Relaxed structures from a DFT study of an O vacancy near the interface of Al2O3 on Al0.25Ga0.75N(0001)

They can include metastable forms and reference structures, such as a clean host or a free molecule. Learned potentials proposed many of the starting structures, and made any amorphous part.

A reaction's end (Al71Ga56H6N75O78), relaxed in r2SCAN:
286
Lattice="11.4785 0 0 -0.4415 11.47 0 -0.3357 -0.4538 23.5157" pbc="T T T"
N 3.492 0.886 0.016
N 5.572 3.18 0.03
N 8.721 2.406 0.146
N 2.525 4.004 0.118
N 10.947 4.8 0.103
N 7.837 5.498 0.056
N 0.798 10.095 0.057
N 0.356 1.686 0.183
N 4.709 6.294 0.188
N 6.918 8.598 0.175
N 3.951 9.335 0.247
N 6.536 0.169 0.306
N 1.736 7.086 0.266
N 10.037 7.849 0.317
N 9.109 10.926 0.314
Al 5.175 1.459 0.722
Ga 2.182 2.18 0.715
Ga 10.476 3.01 0.736
Ga 7.346 3.723 0.68
Ga 4.319 4.47 0.756
Ga 1.218 5.26 0.794
Ga 9.569 6.004 0.797
Ga 6.536 6.768 0.768
Al 3.489 7.578 0.832
Ga 0.354 8.354 0.838
Ga 2.565 10.624 0.754
Ga 10.952 11.343 0.79
Al 8.283 0.724 0.869
Ga 8.665 9.098 0.888
Al 5.667 9.843 0.852
N 8.245 0.684 2.746
N 5.179 1.394 2.664
N 2.162 2.167 2.687
N 10.523 2.968 2.689
N 7.402 3.728 2.674
N 4.325 4.492 2.714
N 1.248 5.304 2.744
N 9.618 6.013 2.749
N 6.529 6.8 2.722
N 3.408 7.561 2.718
N 5.667 9.895 2.737
N 2.56 10.669 2.713
N 10.954 11.371 2.732
N 0.402 8.307 2.777
N 8.73 9.093 2.803
Al 6.511 0.185 3.332
Al 3.453 0.932 3.327
Ga 0.375 1.696 3.335
Ga 8.74 2.475 3.336
Ga 5.646 3.194 3.311
Ga 2.559 3.974 3.325
Ga 7.838 5.503 3.342
Ga 4.76 6.284 3.341
Ga 3.878 9.364 3.337
Ga 10.959 4.745 3.361
Al 1.695 7.047 3.354
Ga 10.077 7.808 3.363
Ga 6.958 8.58 3.391
Ga 0.816 10.117 3.379
Ga 9.171 10.895 3.376
N 6.538 0.176 5.231
N 3.426 0.894 5.244
N 1.692 7.036 5.247
N 0.336 1.714 5.291
N 8.797 2.471 5.292
N 5.666 3.212 5.269
N 2.571 3.969 5.276
N 10.951 4.698 5.319
N 7.829 5.542 5.294
N 4.815 6.312 5.299
N 10.056 7.839 5.313
N 7.005 8.559 5.34
N 3.858 9.384 5.289
N 0.847 10.128 5.324
N 9.19 10.84 5.326
Ga -0.07 -0.087 5.945
Ga 8.303 0.677 5.913
Ga 5.197 1.429 5.893
Ga 2.118 2.189 5.929
Al 10.522 2.943 5.913
Ga 7.437 3.731 5.904
Ga 4.343 4.504 5.88
Ga 1.255 5.254 5.913
Ga 9.627 6.022 5.891
Al 6.552 6.803 5.896
Ga 3.451 7.578 5.906
Ga 0.377 8.325 5.905
Al 8.752 9.087 5.903
Ga 5.651 9.865 5.904
Al 2.572 10.63 5.912
N 5.192 1.446 7.846
N 10.521 2.872 7.812
N 4.308 4.492 7.823
N 9.661 6.004 7.83
N 6.57 6.803 7.785
N 0.398 8.313 7.848
N 8.776 9.1 7.793
N 2.6 10.604 7.813
N -0.03 -0.064 7.905
N 8.311 0.698 7.874
N 2.087 2.224 7.912
N 7.474 3.698 7.86
N 1.309 5.223 7.875
N 3.467 7.617 7.862
N 5.612 9.87 7.853
Al 8.779 2.44 8.447
Ga 5.666 3.236 8.434
Ga 10.971 4.686 8.41
Ga 4.796 6.296 8.407
Ga 10.101 7.806 8.438
Ga 6.994 8.615 8.424
Ga 6.53 0.186 8.494
Ga 3.429 0.917 8.496
Al 0.357 1.678 8.52
Al 2.61 3.967 8.463
Ga 7.884 5.523 8.451
Ga 1.71 7.041 8.49
Al 3.886 9.373 8.464
Ga 0.842 10.087 8.52
Ga 9.22 10.874 8.489
N 8.804 2.455 10.338
N 10.981 4.617 10.328
N 4.819 6.279 10.329
N 5.651 3.277 10.375
N 2.699 3.974 10.383
N 7.889 5.546 10.412
N 10.125 7.788 10.357
N 6.975 8.695 10.36
N 3.886 9.407 10.364
N 9.239 10.862 10.442
N 6.488 0.197 10.458
N 3.409 0.885 10.468
N 0.333 1.663 10.477
N 1.724 7.01 10.475
N 0.89 10.041 10.488
Ga 7.456 3.726 10.911
Ga 1.266 5.175 10.881
Ga 5.162 1.517 11.019
Ga 2.118 2.217 11.029
Al 10.491 2.924 11.01
Al 4.422 4.565 10.978
Ga 9.715 5.984 10.996
Ga 6.562 6.867 10.951
Ga 3.526 7.586 10.963
Ga 8.791 9.067 10.979
Al 5.628 9.898 10.986
Ga 8.31 0.669 11.062
Ga 0.372 8.254 11.131
Al 2.586 10.597 11.104
Ga -0.031 -0.194 11.157
H 9.952 5.923 12.501
H 8.322 0.654 12.596
O 4.741 4.778 12.747
O 1.102 4.957 12.725
O 6.625 7.369 12.72
O 5.356 9.891 12.73
O 4.763 2.044 12.84
O 7.362 3.429 12.762
O 3.879 7.47 12.775
O 9.111 8.838 12.808
O 10.406 2.981 12.856
O 2.61 10.799 12.905
O 1.896 2.391 12.961
O 0.258 7.912 13.05
O -0.234 10.735 12.97
Al 5.696 3.42 13.618
Al 0.539 3.478 13.618
H 8.381 6.056 13.642
Al 8.114 7.683 13.674
Al 5.312 8.27 13.694
Al 8.774 2.925 13.773
Al 3.957 6.027 13.811
Al 0.75 6.356 13.769
Al 4.183 10.714 13.82
Al 10.596 9.22 13.93
Al 3.345 2.165 13.969
Al 1.136 11.192 14.18
O 8.669 1.338 14.61
O 10.979 5.477 14.647
O 2.355 6.174 14.635
O 5.521 0.404 14.811
O 4.11 3.562 14.835
O 6.932 8.566 14.808
O 5.101 6.761 14.916
O 4.234 9.295 14.864
O 3.068 0.72 15.003
O 0.413 0.858 15.01
O 6.635 2.931 15.096
O 8.948 4 15.119
Al 9.201 5.772 15.07
O 9.524 7.66 15.074
O 0.721 9.7 15.134
O 9.449 10.233 15.056
Al 10.143 0.485 15.226
Al 7.021 1.107 15.422
O 0.81 3.4 15.366
O 7.447 5.852 15.895
Al 8.012 9.575 15.857
Al 6.448 7.27 16.09
Al 7.402 4.096 16.287
Al -0.132 4.773 16.316
Al 4.483 0.767 16.354
Al 2.323 6.371 16.407
O 7.269 11.053 16.389
Al 0.535 1.955 16.537
Al 4.296 3.865 16.588
Al 3.986 9.049 16.556
O 2.474 8.123 16.72
O 10.296 1.293 16.764
Al 0.96 9.15 16.784
O 9.74 5.749 16.9
O 0.732 6.139 16.92
O 6.125 1.348 17.032
Al 9.597 7.542 17.012
O 3.777 2.271 17.136
O 7.953 8.275 17.061
O 5.246 7.964 17.25
O 5.857 4.325 17.305
O 3.247 5.145 17.281
O 10.784 8.829 17.336
O 3.924 10.677 17.293
O -0.225 3.429 17.533
O 8.473 3.702 17.709
Al 7.149 0.307 17.923
Al 9.603 2.389 17.947
O 1.477 1.33 17.976
O 1.557 9.828 18.37
O 8.474 1.117 18.647
Al 9.042 5.249 18.585
Al 3.264 2.249 18.828
O 9.701 7.176 18.921
Al 5.033 7.589 18.974
Al 10.265 9.238 19.029
Al 1.508 -0.061 19.101
Al 5.85 4.533 19.105
O 5.885 10.711 19.07
O 2.088 3.605 19.194
Al 2.89 5.24 19.235
O 8.671 10.055 19.238
Al 4.068 10.587 19.214
O -0.642 10.948 19.211
Al 0.261 3.381 19.321
O 4.616 5.922 19.321
O 3.721 8.75 19.276
O 1.67 6.585 19.37
O 3.376 0.538 19.467
O 10.543 2.08 19.475
O 10.624 4.864 19.496
Al 1.932 8.388 19.536
Al 9.829 0.41 19.571
O 4.76 3.169 19.566
O 7.497 5.137 19.587
Al -0.192 6.593 19.699
Al 7.092 9.606 19.704
O 6.484 8.011 19.798
O 0.121 8.451 19.972
O 1.573 -0.335 21.028
O 6.7 1.995 21.22
O 0.531 3.533 21.207
O 3.014 5.045 21.172
O 3.978 10.547 21.188
O 9.28 0.543 21.295
O 3.373 2.202 21.439
Al 5.205 2.84 21.435
O 5.772 4.675 21.407
O 2.045 8.599 21.356
O 8.919 3.775 21.465
Al 7.573 5.052 21.517
O 10.813 6.297 21.461
O 7.207 9.685 21.483
Al 3.167 0.381 21.557
O 8.006 6.848 21.602
O 4.81 7.563 21.583
O 10.001 9.204 21.607
Al 0.468 9.527 21.631
Al 10.58 4.473 21.703
Al 6.613 7.998 21.747
Al 8.32 2.047 21.767
Al 2.218 3.56 21.754
Al 4.447 5.815 21.834
Al 3.667 8.935 21.899
Al 9.616 7.466 22.006
Al 8.724 10.401 22.01
H 0.017 1.21 22.677
H 6.226 -0.302 22.795
H 1.367 6.653 22.76

A reaction's end (Al71Ga56H6N75O78), relaxed in HSE06:
286
Lattice="11.4785 0 0 -0.4415 11.47 0 -0.3357 -0.4538 23.5157" pbc="T T T"
N 3.495 0.885 0.013
N 5.578 3.181 0.034
N 2.533 4.001 0.117
N 10.955 4.797 0.112
N 7.844 5.496 0.061
N 0.806 10.094 0.062
N 0.362 1.685 0.196
N 8.728 2.401 0.152
N 4.714 6.293 0.197
N 6.923 8.596 0.177
N 3.95 9.33 0.246
N 6.539 0.166 0.312
N 1.739 7.084 0.275
N 10.043 7.846 0.319
N 9.117 10.924 0.32
Al 5.177 1.459 0.725
Ga 2.187 2.18 0.722
Ga 10.482 3.007 0.749
Ga 7.352 3.72 0.685
Ga 4.322 4.468 0.764
Ga 1.226 5.258 0.802
Ga 9.575 6.002 0.803
Ga 6.541 6.767 0.775
Al 3.491 7.576 0.843
Ga 0.359 8.354 0.848
Ga 2.571 10.624 0.758
Ga 10.959 11.343 0.803
Al 8.287 0.72 0.878
Ga 8.669 9.096 0.893
Al 5.668 9.838 0.855
N 5.176 1.397 2.666
N 2.159 2.172 2.693
N 10.521 2.973 2.698
N 7.401 3.729 2.679
N 4.321 4.494 2.72
N 6.527 6.802 2.726
N 3.404 7.564 2.727
N 5.664 9.893 2.739
N 2.558 10.671 2.715
N 10.954 11.373 2.743
N 8.246 0.685 2.753
N 1.245 5.306 2.75
N 9.616 6.016 2.753
N 0.398 8.31 2.785
N 8.729 9.093 2.806
Al 6.507 0.185 3.331
Al 3.449 0.934 3.33
Ga 0.371 1.701 3.347
Ga 8.74 2.479 3.345
Ga 5.643 3.197 3.315
Ga 2.555 3.98 3.339
Ga 7.836 5.506 3.349
Ga 4.758 6.287 3.348
Ga 3.874 9.368 3.343
Ga 10.955 4.75 3.372
Al 1.688 7.048 3.368
Ga 10.074 7.809 3.374
Ga 6.958 8.582 3.398
Ga 0.815 10.118 3.391
Ga 9.169 10.892 3.385
N 6.531 0.181 5.23
N 3.416 0.901 5.245
N 0.324 1.726 5.301
N 8.792 2.48 5.3
N 5.654 3.218 5.271
N 2.554 3.981 5.288
N 10.938 4.711 5.325
N 7.821 5.547 5.298
N 4.806 6.319 5.303
N 1.678 7.04 5.263
N 10.047 7.842 5.321
N 6.999 8.566 5.346
N 3.852 9.39 5.292
N 0.838 10.131 5.334
N 9.184 10.843 5.334
Ga 8.297 0.684 5.912
Ga 5.188 1.432 5.891
Ga 2.108 2.197 5.934
Al 10.515 2.964 5.933
Ga 7.427 3.739 5.909
Ga 4.33 4.511 5.883
Ga 1.231 5.259 5.94
Ga 9.615 6.029 5.911
Al 6.544 6.808 5.903
Ga 3.44 7.585 5.91
Ga 0.36 8.33 5.928
Al 8.747 9.088 5.919
Ga 5.645 9.872 5.908
Al 2.564 10.635 5.916
Ga -0.076 -0.077 5.95
N 5.177 1.45 7.841
N 10.514 2.911 7.837
N 4.283 4.503 7.823
N 9.634 6.017 7.843
N 6.555 6.811 7.788
N 8.77 9.103 7.81
N 2.586 10.613 7.816
N -0.037 -0.045 7.906
N 8.3 0.708 7.868
N 2.076 2.233 7.908
N 7.455 3.704 7.859
N 1.264 5.236 7.908
N 3.45 7.629 7.864
N 0.37 8.319 7.873
N 5.604 9.882 7.856
Al 8.77 2.451 8.438
Ga 5.643 3.242 8.424
Ga 4.781 6.306 8.403
Ga 6.983 8.621 8.425
Ga 6.52 0.2 8.493
Ga 3.414 0.928 8.498
Al 0.344 1.702 8.521
Al 2.578 3.981 8.462
Ga 10.916 4.73 8.511
Ga 7.871 5.528 8.474
Ga 1.696 7.054 8.501
Ga 10.076 7.791 8.498
Al 3.875 9.385 8.461
Ga 0.829 10.097 8.523
Ga 9.214 10.889 8.478
N 8.801 2.465 10.319
N 4.795 6.291 10.323
N 5.612 3.277 10.359
N 2.653 3.991 10.369
N 7.831 5.53 10.413
N 10.087 7.779 10.423
N 6.968 8.701 10.365
N 3.88 9.424 10.362
N 9.242 10.893 10.422
N 6.484 0.214 10.46
N 3.39 0.9 10.47
N 0.324 1.694 10.472
N 10.894 4.701 10.455
N 1.716 7.03 10.485
N 0.881 10.053 10.492
Ga 7.427 3.71 10.875
Al 4.378 4.569 10.947
Ga 1.224 5.199 10.887
Ga 6.546 6.864 10.936
Ga 8.313 0.693 11.041
Ga 5.145 1.526 11.023
Ga 2.103 2.24 11.034
Al 10.476 2.955 11.015
Ga 3.519 7.603 10.957
Ga 8.792 9.11 10.962
Al 5.627 9.91 10.967
Ga -0.029 -0.159 11.133
Ga 0.348 8.256 11.112
Al 2.58 10.613 11.104
Ga 9.524 6.05 11.391
H 8.389 0.682 12.581
O 7.35 3.247 12.694
O 4.63 4.739 12.711
O 1.126 4.983 12.732
O 6.704 7.328 12.724
O 5.4 9.878 12.715
O 4.761 2.032 12.846
O 3.94 7.487 12.758
O 9.143 9.019 12.808
O 10.425 2.954 12.862
O 2.65 10.805 12.911
O 1.897 2.415 12.97
O -0.173 10.804 12.96
O 0.25 7.916 13.06
Al 8.244 7.713 13.545
Al 5.704 3.414 13.608
Al 0.537 3.517 13.636
H 6.914 4.987 13.598
Al 8.778 2.828 13.712
Al 5.381 8.264 13.678
Al 3.97 6.04 13.774
Al 0.781 6.37 13.779
Al 4.228 10.69 13.801
Al 10.675 9.316 13.862
Al 3.353 2.186 13.966
H 6.44 5.314 14.079
Al 1.634 -0.245 14.187
O 8.703 1.284 14.625
O -0.424 5.384 14.631
O 2.392 6.202 14.624
O 5.538 0.375 14.811
O 4.15 3.557 14.844
O 6.993 8.561 14.756
O 5.152 6.741 14.883
O 4.292 9.277 14.853
O 3.083 0.748 15.01
O 0.443 0.833 15.049
O 8.92 3.975 15.008
O 9.473 7.5 14.955
O 6.657 2.88 15.086
Al 9.304 5.685 15.055
O 0.769 9.707 15.11
O 9.524 10.188 15.093
Al 10.18 0.454 15.256
Al 7.04 1.079 15.415
O 0.864 3.371 15.382
O 7.527 5.844 15.825
Al 8.039 9.561 15.821
Al 6.518 7.27 16.042
Al 7.427 4.073 16.24
Al 4.507 0.759 16.343
Al -0.037 4.744 16.331
Al 2.38 6.374 16.394
O 7.301 11.025 16.382
Al 4.036 9.044 16.542
Al 0.571 1.935 16.55
Al 4.329 3.852 16.59
O 2.519 8.124 16.702
O 10.331 1.282 16.779
Al 0.992 9.126 16.752
O 9.805 5.689 16.863
O 0.776 6.159 16.872
O 6.153 1.316 17.025
Al 9.616 7.478 16.99
O 8 8.243 17.004
O 3.815 2.261 17.146
O 5.299 7.947 17.221
O 5.898 4.334 17.281
O 3.271 5.132 17.275
O 10.806 8.772 17.286
O 3.947 10.664 17.287
O -0.178 3.413 17.543
O 8.509 3.687 17.661
Al 7.176 0.278 17.913
Al 9.627 2.373 17.948
O 1.512 1.33 17.998
O 1.554 9.805 18.351
O 8.496 1.097 18.638
Al 9.073 5.216 18.573
Al 3.279 2.236 18.829
O 9.709 7.11 18.869
Al 5.056 7.582 18.949
Al 10.3 9.241 18.971
Al 1.532 -0.079 19.097
Al 5.873 4.529 19.09
O 5.911 10.692 19.066
O 2.111 3.598 19.206
Al 2.916 5.23 19.239
O 8.697 10.024 19.224
Al 4.089 10.569 19.207
O -0.626 10.943 19.177
Al 0.285 3.363 19.333
O 4.64 5.917 19.3
O 3.732 8.734 19.253
O 1.677 6.568 19.36
O 3.398 0.519 19.465
O 10.556 2.069 19.477
O 10.646 4.84 19.49
Al 1.936 8.372 19.521
Al 9.846 0.398 19.569
O 4.78 3.174 19.561
O 7.526 5.1 19.577
Al -0.189 6.574 19.693
Al 7.118 9.595 19.712
O 6.491 8.009 19.797
O 0.111 8.429 19.944
O 1.584 -0.349 21.014
O 6.714 2.004 21.227
O 0.547 3.529 21.212
O 3.038 5.039 21.171
O 3.983 10.527 21.182
O 9.288 0.529 21.29
O 2.042 8.59 21.338
O 3.39 2.193 21.428
Al 5.22 2.845 21.436
O 5.787 4.68 21.409
O 10.807 6.286 21.45
O 8.935 3.766 21.474
Al 7.587 5.041 21.521
O 7.235 9.67 21.483
Al 3.179 0.369 21.551
O 8.013 6.841 21.598
O 4.817 7.557 21.585
O 10.024 9.198 21.62
Al 0.474 9.521 21.635
Al 10.592 4.463 21.715
Al 8.329 2.039 21.777
Al 2.237 3.555 21.752
Al 4.462 5.811 21.847
Al 6.62 7.99 21.751
Al 3.665 8.921 21.897
Al 9.623 7.46 22.011
Al 8.744 10.393 22.018
H 0.02 1.209 22.693
H 6.232 -0.307 22.804
H 1.374 6.653 22.772

A reaction's end (Al71Ga56H6N75O78), relaxed in HSE06:
286
Lattice="11.4785 0 0 -0.4415 11.47 0 -0.3357 -0.4538 23.5157" pbc="T T T"
N 3.496 0.889 0.014
N 5.576 3.184 0.034
N 8.726 2.409 0.15
N 2.53 4.005 0.113
N 10.953 4.802 0.105
N 7.841 5.501 0.059
N 0.804 10.098 0.058
N 0.362 1.689 0.188
N 4.714 6.297 0.189
N 6.922 8.601 0.176
N 3.954 9.338 0.245
N 6.54 0.172 0.309
N 1.741 7.089 0.27
N 10.042 7.852 0.315
N 9.115 10.929 0.31
Al 5.178 1.462 0.721
Ga 2.188 2.184 0.714
Ga 10.483 3.012 0.739
Ga 7.35 3.725 0.679
Ga 4.322 4.473 0.755
Ga 1.225 5.263 0.792
Ga 9.574 6.007 0.794
Ga 6.539 6.772 0.766
Al 3.494 7.582 0.833
Ga 0.359 8.357 0.837
Ga 2.571 10.628 0.752
Ga 10.957 11.346 0.79
Al 8.287 0.725 0.869
Ga 8.67 9.102 0.884
Al 5.67 9.845 0.852
N 8.251 0.686 2.745
N 5.183 1.398 2.664
N 2.167 2.171 2.686
N 10.527 2.971 2.691
N 7.406 3.73 2.674
N 4.329 4.495 2.712
N 1.253 5.306 2.743
N 9.622 6.016 2.747
N 6.532 6.803 2.721
N 3.414 7.565 2.718
N 5.671 9.896 2.737
N 2.564 10.672 2.711
N 10.958 11.374 2.732
N 0.405 8.311 2.777
N 8.735 9.095 2.8
Al 6.515 0.187 3.327
Al 3.456 0.934 3.325
Ga 0.379 1.698 3.334
Ga 8.744 2.478 3.333
Ga 5.65 3.198 3.308
Ga 2.565 3.977 3.325
Ga 7.842 5.506 3.339
Ga 4.765 6.287 3.339
Ga 3.881 9.369 3.335
Ga 10.963 4.749 3.359
Al 1.698 7.049 3.351
Ga 10.081 7.811 3.36
Ga 6.963 8.582 3.388
Ga 0.821 10.121 3.378
Ga 9.175 10.895 3.374
N 6.543 0.179 5.228
N 3.43 0.898 5.242
N 1.696 7.038 5.245
N 0.34 1.716 5.289
N 8.8 2.474 5.289
N 5.669 3.215 5.266
N 2.575 3.972 5.274
N 10.954 4.703 5.317
N 7.833 5.544 5.291
N 4.819 6.315 5.296
N 10.061 7.841 5.311
N 7.008 8.562 5.337
N 3.863 9.387 5.285
N 0.85 10.132 5.321
N 9.195 10.843 5.324
Ga -0.066 -0.083 5.943
Ga 8.308 0.68 5.909
Ga 5.201 1.431 5.887
Ga 2.12 2.193 5.926
Al 10.525 2.946 5.908
Ga 7.441 3.734 5.9
Ga 4.347 4.506 5.877
Ga 1.26 5.256 5.909
Ga 9.63 6.025 5.888
Al 6.556 6.806 5.892
Ga 3.455 7.582 5.902
Ga 0.381 8.329 5.902
Al 8.756 9.09 5.9
Ga 5.655 9.869 5.899
Al 2.576 10.632 5.907
N 5.196 1.449 7.84
N 10.525 2.876 7.807
N 4.311 4.495 7.82
N 9.664 6.008 7.826
N 6.572 6.806 7.781
N 0.403 8.316 7.844
N 8.779 9.104 7.79
N 5.616 9.874 7.847
N 2.603 10.607 7.809
N -0.026 -0.061 7.903
N 8.314 0.701 7.869
N 2.091 2.227 7.908
N 7.475 3.702 7.854
N 1.312 5.227 7.871
N 3.47 7.619 7.858
Al 8.782 2.445 8.438
Ga 5.668 3.238 8.429
Ga 10.975 4.689 8.404
Ga 7.888 5.526 8.445
Ga 4.8 6.298 8.403
Ga 10.105 7.809 8.431
Ga 6.997 8.618 8.417
Ga 6.532 0.189 8.488
Ga 3.432 0.92 8.489
Al 0.359 1.682 8.516
Al 2.612 3.971 8.459
Ga 1.714 7.045 8.486
Al 3.89 9.376 8.455
Ga 0.846 10.089 8.515
Ga 9.224 10.879 8.485
N 8.807 2.463 10.327
N 10.984 4.622 10.321
N 4.823 6.28 10.327
N 5.653 3.28 10.37
N 2.7 3.977 10.38
N 7.889 5.551 10.405
N 10.128 7.794 10.35
N 6.978 8.7 10.354
N 3.889 9.409 10.355
N 9.244 10.866 10.438
N 6.491 0.201 10.451
N 3.412 0.89 10.461
N 0.337 1.667 10.474
N 1.728 7.011 10.47
N 0.894 10.042 10.483
Ga 7.458 3.731 10.906
Ga 1.267 5.177 10.878
Ga 6.565 6.874 10.947
Ga 8.315 0.677 11.047
Ga 5.165 1.519 11.01
Ga 2.122 2.22 11.023
Al 10.493 2.929 11.001
Al 4.425 4.566 10.976
Ga 9.715 5.988 10.984
Ga 3.531 7.589 10.955
Ga 8.795 9.071 10.975
Al 5.629 9.902 10.979
Ga 0.376 8.254 11.126
Al 2.59 10.601 11.096
Ga -0.026 -0.192 11.15
H 9.948 5.93 12.498
H 8.328 0.685 12.587
O 1.094 4.955 12.722
O 6.635 7.383 12.713
O 5.352 9.899 12.723
O 4.771 2.041 12.83
O 10.407 2.983 12.849
O 7.362 3.433 12.755
O 4.737 4.775 12.75
O 3.892 7.477 12.764
O 9.12 8.839 12.803
O 2.613 10.803 12.896
O 1.908 2.395 12.959
O 0.263 7.91 13.044
O -0.224 10.738 12.965
Al 5.699 3.413 13.616
Al 0.542 3.471 13.609
H 8.382 6.064 13.641
Al 8.121 7.692 13.673
Al 5.32 8.282 13.686
Al 8.771 2.93 13.771
Al 3.968 6.043 13.8
Al 0.75 6.354 13.766
Al 4.181 10.723 13.819
Al 10.605 9.226 13.923
Al 3.359 2.151 13.961
Al 1.141 11.185 14.178
O 8.682 1.341 14.604
O 10.977 5.494 14.649
O 2.365 6.173 14.623
O 5.533 0.407 14.805
O 4.128 3.535 14.838
O 6.941 8.574 14.804
O 5.11 6.775 14.905
O 4.242 9.302 14.86
O 3.087 0.703 14.99
O 0.427 0.854 15.016
O 9.462 10.239 15.047
O 6.655 2.93 15.088
O 8.949 4.013 15.11
Al 9.203 5.784 15.072
O 9.518 7.671 15.079
O 0.722 9.695 15.131
Al 10.154 0.488 15.224
Al 7.035 1.105 15.414
O 0.79 3.399 15.357
Al 8.031 9.573 15.847
O 7.451 5.86 15.899
Al 6.455 7.28 16.082
Al 4.501 0.762 16.349
Al 7.414 4.101 16.282
Al -0.133 4.775 16.308
Al 2.333 6.362 16.396
O 7.289 11.054 16.376
Al 0.536 1.959 16.539
Al 4.309 3.851 16.588
Al 3.991 9.047 16.55
O 2.48 8.118 16.709
O 10.306 1.301 16.757
Al 0.963 9.138 16.778
O 9.745 5.752 16.9
O 0.745 6.132 16.908
O 6.142 1.339 17.021
Al 9.596 7.543 17.016
O 3.79 2.259 17.139
O 7.957 8.284 17.059
O 5.251 7.964 17.246
O 5.867 4.316 17.303
O 3.258 5.136 17.272
O 10.788 8.824 17.337
O 3.934 10.673 17.29
O -0.216 3.434 17.532
O 8.485 3.704 17.704
Al 7.165 0.297 17.911
Al 9.612 2.391 17.944
O 1.482 1.338 17.981
O 1.557 9.822 18.362
O 8.486 1.111 18.636
Al 9.049 5.246 18.584
Al 3.265 2.247 18.827
O 9.707 7.172 18.919
Al 5.037 7.593 18.971
Al 10.277 9.243 19.028
Al 1.516 -0.063 19.096
Al 5.855 4.534 19.102
O 5.896 10.71 19.062
O 2.095 3.606 19.198
Al 2.898 5.24 19.232
Al 4.075 10.586 19.207
O -0.636 10.952 19.21
Al 0.266 3.384 19.319
O 4.622 5.925 19.312
O 3.723 8.752 19.273
O 8.682 10.054 19.25
O 1.673 6.586 19.367
O 3.38 0.535 19.462
O 10.546 2.083 19.471
O 10.629 4.865 19.495
Al 1.934 8.388 19.534
Al 9.835 0.414 19.571
O 4.762 3.176 19.567
O 7.503 5.13 19.588
Al -0.19 6.593 19.698
Al 7.1 9.609 19.707
O 6.481 8.02 19.801
O 0.125 8.45 19.974
O 1.582 -0.338 21.023
O 6.707 2.013 21.227
O 0.537 3.539 21.204
O 3.024 5.046 21.169
O 3.982 10.547 21.183
O 9.28 0.547 21.293
O 3.38 2.201 21.435
Al 5.209 2.848 21.435
O 5.776 4.682 21.408
O 2.049 8.6 21.353
O 8.926 3.778 21.472
Al 7.577 5.051 21.519
O 10.811 6.297 21.458
O 7.215 9.685 21.484
Al 3.173 0.379 21.552
O 8.007 6.85 21.603
O 4.813 7.565 21.585
O 10.01 9.206 21.611
Al 0.476 9.529 21.631
Al 2.226 3.562 21.746
Al 10.585 4.475 21.704
Al 6.616 8 21.747
Al 8.323 2.052 21.773
Al 4.452 5.818 21.836
Al 3.671 8.937 21.895
Al 9.618 7.468 22.004
Al 8.73 10.403 22.005
H 0.022 1.214 22.685
H 6.231 -0.303 22.801
H 1.376 6.659 22.766
